Calculated properties

Q: What does r2SCAN ΔSCF give for the (Ca_La + F_O) complex in rhombohedral perovskite LaAlO3 (charge 0, atom: O with 2 Al at 1.88 to 1.89 Å, 1 Ca at 2.52 Å and 3 La at 2.56 to 2.78 Å, 2.5 Å from the defect) (remark: such values missed their lab check)?
A: The ΔEB(O 1s) relative to the perfect crystal is -0.07 eV, the initial-state O 1s binding-energy shift with respect to the pristine crystal is -0.14 eV and the ΔEB(O 1s) due to final-state effects (vs. the pristine host) is 0.07 eV.

Task: estimate the r2SCAN meta-GGA result for diffusion of the interstitial C along the coincidence interface of Al-terminated θ-CuAl2(001) with Ta-terminated WC-type TaN(0001) (matched at 3:15 surface cells, rotated by 15°, TaN strained by 0.1% and -3.7%) (remark: this method missed its lab check; an idealized interface; some host atoms leave their sites in the lowest form).
Answer: energy barrier to migration along [010] 1.35 eV, energy barrier to migration along [-100] 1.35 eV, lowest activation energy for migration along the boundary minus that in the bulk 0.50 eV and migration barrier in the easiest direction minus the bulk's, plus the segregation energy -0.01 eV

Task: estimate the r2SCAN+rVV10 result for the reaction Si-H* + SiH(NMe2)3 → Si-SiH(NMe2)2* + HNMe2 (ligand exchange on a hydrogen-ended surface) on Si(111), with one H on each top Si atom (1.15 nm² cell).
Answer: Δμ⊥ per cell after the step vs. the surface before it (positive outward, any gas product removed) 0.35 e Å

Q: What does DFT-LDA give for polar o-ZrO2 co-doped on the cation sublattice with La (6.25%) and W (3.12%) (stress-free, one quasi-random Zr29La2WO64 cell, uniform polarization reversal through the tetragonal structure) (remark: not checked against measurements)?
A: The polarization reversal barrier is 23.5 meV per formula unit, the energy difference between the reversed and initial states at fixed dopant positions is -9.5 meV per formula unit and the Ps = ΔP/2 along the c axis is 53.5 μC/cm2.

Task: estimate the rev-vdW-DF2 result for the reaction AlBrI* → AlBr* + I* on Al-terminated D023-ZrAl3(110) (remark: this method missed its lab check).
Answer: activation barrier relative to the adsorbed reactant 0.15 eV

Task: estimate the result of a mean-field microkinetic model on rev-vdW-DF2 (worse than guessing on published processes) for thermal (non-plasma) ALD of TiSi2 on the Si/Ti-terminated C54-TiSi2(131) surface (lattice axes a < b < c), TiBr4 first, then Si2H6 (doses: 10 Pa for 2 s then 100 Pa for 10 s, with 5 s purges) (remark: this model missed its lab check; some by-products' volatility is assumed; saturation is unsure, as dense layers rebuild the surface; by-products leave only because the model's crowding weakens their binding; self-limited growth).
Answer: net growth per cycle (GPC) of Si at 400 °C 0.66 atoms/nm² and net growth per cycle (GPC) of Ti at 400 °C 0.33 atoms/nm²

Task: estimate the r2SCAN+rVV10 result for an O vacancy with added H near the interface of amorphous SiO2 on monolayer MoS2 (1.8 Å into the amorphous SiO2 from interface 1) (remark: one site in one model; not checked against measurements).
Answer: ΔE_pass vs. H2 molecules, Fermi level at the monolayer MoS2 midgap (exothermic < 0) -0.37 eV

Task: estimate the rev-vdW-DF2 result for an ordered monolayer of the carboxylic acid C12H24O2 (R-COOH → RCOO* + ½ H2, R = undecyl) on clean nickel (111) surface (5.5 molecules per nm², 2 per cell) (remark: this kind of calculation missed its lab check; such tilts were far too large).
Answer: mean tilt angle θ of the tails relative to the surface normal 23 degrees

Task: estimate the r2SCAN+rVV10 result for the short-circuited Ru/wz-AlN/Ru heterostructure with all layers (0001)-oriented (8 cation planes thick, hcp Ru strained to fit the film, abrupt single-domain model, with 1/3 N removed for each outermost cation at its top interface, polarized toward the top interface, planes counted from the interface that the polarization points away from) (remark: not checked against measurements).
Answer: out-of-plane polar cation–anion displacement δz in cation plane 7 0.51 Å

Task: estimate the HISS result for the (C_Si + C_Si) complex in beta-Si3N4 (P63/m, no. 176) (net spin 1 μB at charge +1 and 0 μB at charge 0, in a metastable form at charge +1) (remark: the pair isn't bound at some charges; such values missed their lab check).
Answer: PL FWHM (0 K, electron capture, initial charge +1) 0.68 eV

Q: What does r2SCAN molecular dynamics give for the recoil ejection of SO from the surface of monolayer of MoS2, then modified (added O: 8.6 per nm²) (kick along the outward normal to the group SO as a whole, which has 2 S-O bonds to the surface and whose S lies 3.25 Å below the highest atom, 1.40 nm² cell at 0 K, one trajectory after a recoil of 3.075 eV, the departing fragment being the kicked atoms with any ligands that hung on them, less any that have broken away) (remark: may be off, as the trajectory didn't conserve energy well)?
A: The rise of the departing fragment at a time of 146.37 fs is 3.53 Å, the rise of the departing fragment at a time of 179.37 fs is 4.02 Å, the rise of the departing fragment at a time of 215.36 fs is 4.51 Å, the rise of the departing fragment at a time of 263.36 fs is 5.03 Å, the rise of the departing fragment at a time of 314.36 fs is 5.50 Å and the rise of the departing fragment at a time of 377.36 fs is 6.00 Å.

Task: estimate the DD-PBE0 on HSE06 geometries result for the (B_Al + V_Al) complex in wurtzite AlN (charge -1, spin 1, about C1 symmetry, nucleus: Al with 4 N at 1.87 to 1.93 Å, 4.55 Å from the atom with the most spin).
Answer: ²⁷Al quadrupolar coupling constant 6.07 MHz and Voronoi spin population of the atom -0.003 electrons

Q: What does r2SCAN meta-GGA give for the (Cd_Ga + V_Ga) complex in wurtzite GaN (P63mc, no. 186) (net spin 2 μB at charge -2 and 1 μB at charge -3) (remark: the pair isn't bound at some charges)?
A: The generalized coordinate change ΔQ, charge states -2/-3 is 1.41 amu^½ Å and the max. atomic displacement, -2/-3 is 0.08 Å.

Task: estimate the ωB97X-D3(BJ) result for gaseous Pd(NH2)(hfac)⁻ (doublet, anion of: amido(hexafluoroacetylacetonato)palladium).
Answer: ZPE correction 2.464 eV

Q: What does HSE06-D3(BJ)//r2SCAN+rVV10 give for the reaction Zr(OCH3)4* → Zr vacancy + Zr(OCH3)4(g) at a top Zr atom (originally bonded to 6 F; already out on the surface, 6.4 Å from its lattice site) on fluorinated monoclinic ZrO2(-111), with 18.0 F per nm² (in a rebuilt form of the surface, 1.33 nm² cell) (remark: not checked against measurements; includes a rearrangement of the surface; the surface has many rebuilt forms, and lower ones may exist; the surface is metastable, as it has a lower form)?
A: The E_des of the etch product is 3.75 eV.

Q: What does HSE06 hybrid DFT give for HfO2 (orthorhombic, Pca21, polar) with 3.12% of the anions replaced by Se (stress-free, Hf32O62Se2 cell) (remark: not checked against measurements)?
A: The a-axis lattice constant is 5.283 Å, the lattice parameter b is 5.085 Å and the unit-cell parameter c is 5.088 Å.

Task: estimate the LAK on r2SCAN geometries result for an In atom (neighbours O at 2.10, 2.15, 2.15, 2.18, 2.20 and 2.27 Å; nearest metal In at 3.17 Å; 4.59 Å from the defect) at an O vacancy holding one H (charge 0; as H on metal; the missing O was bonded to 1 In, 2 Ga and 1 Zn; nearest metals Ga at 1.8 Å, In at 1.9 Å, Zn at 2.6 Å, Ga at 2.6 Å and In at 3.6 Å) in non-crystalline In–Ga–Zn oxide with [In]:[Ga]:[Zn] = 1:2:1 (remark: not checked against measurements; a learned potential made the glass; the isotropic part lacks core polarization; this form is never the stable one in HSE06).
Answer: ¹¹⁵In isotropic hyperfine coupling constant 77.8 MHz, smallest-magnitude principal value of the ¹¹⁵In hyperfine tensor 74.4 MHz, intermediate-magnitude principal value of the ¹¹⁵In hyperfine tensor 74.9 MHz and largest-magnitude principal value of the ¹¹⁵In hyperfine tensor 84.1 MHz

Task: estimate the r2SCAN meta-GGA result for an In atom (bonded to 5 O; to 6 O without the defect; 3.82 Å from the defect) at an O vacancy holding two H (charge 0; as two H on metals; the missing O was bonded to 1 Ga and 3 Zn; nearest metals Zn at 1.7 Å, Zn at 2.0 Å, Ga at 2.3 Å, Zn at 2.9 Å and Ga at 3.2 Å) in amorphous In-Ga-Zn oxide (In:Ga:Zn = 1:3:2) (remark: such values missed their lab check, which had only other elements; a learned potential made the glass).
Answer: nuclear quadrupole interaction constant C_Q(¹¹⁵In) 222 MHz and quadrupolar asymmetry 0.76

Task: estimate the r2SCAN+rVV10 result for one Ir atom on free-standing graphene with a six-atom hole (one ring) whose 6 rim atoms are replaced by O (remark: not checked against measurements; assumes that the spin changes freely; a lower state that displaces an atom of the sheet isn't counted).
Answer: penetration barrier through the sheet from the most stable site 1.65 eV

Task: estimate the r2SCAN-D4//ωB97X-D3(BJ) result for the reactant complex of the gas-phase ligand exchange Al(C2H5)F2 + Zn(C2H5)2 → Al(C2H5)2F + Zn(C2H5)F (singlet) (remark: not checked against measurements).
Answer: relative enthalpy ΔH at 298 K (isolated reactants taken as zero) -77.4 kJ mol⁻¹

Q: What does HSE06 hybrid DFT give for an O vacancy near the SiO2/polar-Al0.25Ga0.75N interfaces (4.7 Å into the amorphous SiO2 from interface 2, the N face, (000-1), of Al0.25Ga0.75N against SiO2, at a site bonded to 2 Si) (remark: one site in one model; its rebonding leaves an atom further out short of a bond; this method missed its lab check; includes rebonding)?
A: The offset ΔQ of the potential energy minima in the configuration coordinate diagram, +2/0 is 13.5 amu^½ Å.

Q: What does r2SCAN meta-GGA give for the (Sn_C + C_i) complex in cubic diamond (C) (charge -1, Cs symmetry, local vibrational mode: the 5th highest of 5 found about its light atoms, mostly of atoms other than the defect's C) (remark: the defect has a further local mode, which wasn't calculated)?
A: The proportion of the vibrational mode's kinetic energy localised on one carbon atom 1.39 Å from the defect's carbon is 0.26, the proportion of the vibrational mode's kinetic energy localised on one carbon atom 1.37 Å from the defect's carbon is 0.14, the proportion of the vibrational mode's kinetic energy localised on one carbon atom 1.32 Å from the defect's carbon is 0.11, the fraction of the mode's kinetic energy on a nearby C atom (largest contribution among 3 such atoms) is 0.11, the mode kinetic energy fraction on the 2nd-largest contributor of 3 nearby C atoms is 0.07 and the mode kinetic energy fraction on the defect C is 0.04.

Task: estimate the r2SCAN meta-GGA result for an In atom (bonded to 4 O and 1 H; to 5 O without the defect; 2.12 Å from the defect) at an O vacancy holding one H (charge +1; as H on metal; the missing O was bonded to 2 In and 2 Ga; nearest metals Ga at 1.9 Å, In at 2.1 Å, In at 2.3 Å, Ga at 2.5 Å and Ga at 3.7 Å) in In-Ga-O in the amorphous phase (In:Ga at. ratio 1:2) (remark: not checked against measurements; a learned potential made the glass; the structure isn't a minimum in HSE06; without the cell's charged background, about 0.2 eV higher per unit of positive charge; with the core hole its sign may differ).
Answer: initial-state In 1s core-level binding energy shift relative to the In average in the defect-free film 0.29 eV and initial-state ΔBE(In 1s) vs. the same atom without the defect 0.02 eV

Task: estimate the HSE06 ΔSCF result for a Ga atom (bonded to 4 N at 1.89 to 1.92 Å; 1.9 Å from the defect's centre; 1.5 Å into the GaN from the interface at the N face (000-1) of GaN) at an N dangling bond (backed by three Ga) (charge 0; spin moment 1 μB; 1.1 Å into the GaN from the interface at the N face (000-1) of GaN) in a stack of SiO2/GaN (polar faces) (remark: atoms' shifts narrowly missed their lab check; one small model of the interface; the mean of any spin-split line).
Answer: XPS binding-energy shift of Ga 2p from the same atom's defect-free value -0.03 eV

Task: estimate the r2SCAN meta-GGA result for a Zn atom (bonded to 4 O at 1.91 to 2.08 Å) in non-crystalline In–Ga–Zn oxide with [In]:[Ga]:[Zn] = 2:1:3 (defect-free, quenched sample 6) (remark: such values missed their lab check; a learned potential made the glass).
Answer: ⁶⁷Zn NMR quadrupolar coupling parameter C_Q -12.6 MHz and quadrupolar asymmetry 0.71

Task: estimate the DD-RSH-CAM result for the Si_i defect in orthorhombic Sb2S3 (remark: a lower state may be missing; this method missed its lab check).
Answer: (4+/2+) thermodynamic transition level above the valence band edge 0.84 eV, (4+/2+) thermodynamic transition level below the conduction band edge 0.98 eV, (2+/0) thermodynamic transition level above the valence band edge 1.46 eV and (2+/0) thermodynamic transition level below the conduction band edge 0.35 eV

Q: What does DD-PBE0 on HSE06 geometries give for the (Zr_Si + Cu_i) complex in alpha-quartz SiO2 (charge 0, spin 1/2, about C1 symmetry, nucleus: Zr with 4 O at 1.93 to 2.00 Å and 1 Cu at 2.61 Å, part of the defect, 2.61 Å from the atom with the most spin) (remark: hardly checked against measurements for such a metal; this charge is never the stable one; the isotropic part lacks core polarization)?
A: The ⁹¹Zr dipolar hyperfine term T (A∥ = a_iso + 2T) is -11.9 MHz.

Q: What does r2SCAN+rVV10 give for rutile TiO2 with 1 Ga for Ti and 1 V for Ti in 16 formula units (lowest arrangement found, stress-free, space group Cm) (remark: not checked against measurements)?
A: The greatest distance of any O atom from its ideal site is 0.10 Å.

Q: What does B3LYP-D4/C-PCM with no outer waters give for aqueous [Hf(C2H2O3)(OH)4]²⁻ (distorted octahedral, singlet, ligand bound by 1 alcohol O and 1 carboxyl O; ligand, in any protonation state: glycolate)?
A: The maximum harmonic vibrational wavenumber is 3845 cm-1.

Task: estimate the HISS result for Ga on As's site in zinc-blende GaAs (F-43m) (net spin 3 μB at charge +1 and 2 μB at charge 0) (remark: the spin is unsure; such barriers missed their lab check, and real ones can be far lower).
Answer: Marcus barrier height for electron trapping at the defect with charge +1 1.20 eV, classical hole capture barrier at charge 0 from the configuration coordinate diagram 0.00 eV and ΔEb for h⁺ capture (Marcus), initial charge state 0 0.00 eV

Task: estimate the CCSD(T) with measured sublimation enthalpies and rev-vdW-DF2's formation energy of the solid result for the reaction Ir(EtCp)(cod)(g) + AlH3(N(CH3)3)(g) → IrAl(s) + cyclo[C(CHCH3)CHCHCHCH](g) + N(CH3)3(g) + 4 C2H4(g) (cod: 1,5-cyclooctadiene).
Answer: reaction enthalpy ΔH at T = 298 K 0.92 eV

Task: estimate the harmonic transition-state theory on optB88-vdW//rev-vdW-DF2 result for the reaction Ru(acac)2(CO)2* + H* → Ru(acac)(CO)2* + Hacac* on Ru(10-15) (Hacac: acetylacetone (enol), acac: acetylacetonate) (remark: the same calculation in rev-vdW-DF2 missed its lab check on barriers; a lower path, on which other bonds change too, may exist; the barrier may be far too high, as the path may not begin at the reactant's lowest pose; only an estimate, as no saddle converged).
Answer: log10 of the forward reaction rate per site in s⁻¹ at unit coverages and 200 °C 6.2, log10 of the forward reaction rate per site in s⁻¹ at unit coverages and 300 °C 7.7 and log10 of the forward reaction rate per site in s⁻¹ at unit coverages and 400 °C 8.8